Calculations on trigonal Sn₂SiGe₃ (space group P3m1, no. 156) with PBEsol (remark: doubtful) yield an electronic density of states near the Fermi level (within about 0.2 eV) of 0.055 states/eV per atom.

Calculations on the (0 1 0) surface plane of orthorhombic FeNiB₂ (space group Amm2, no. 38) (4.3 Å thick film) with PBEsol yield an electronic density of states near the Fermi level (within about 0.2 eV) of 0.762 states/eV per atom, a spin polarization near the Fermi level of -27.41 % and a largest single-site spin moment (m_max) of 1.878 μ_B.

With PBEsol, we obtain for the (0001) surface plane of hexagonal Lu (space group P6₃/mmc, no. 194) (16.4 Å thick film) an electronic density of states near the Fermi level (within about 0.2 eV) of 2.160 states/eV per atom.

Calculations on the (0 1 0) surface plane of orthorhombic W₃Mo (space group Cmmm, no. 65) (4.4 Å thick film) with LDA yield an electronic density of states near the Fermi level (within about 0.2 eV) of 1.008 states/eV per atom.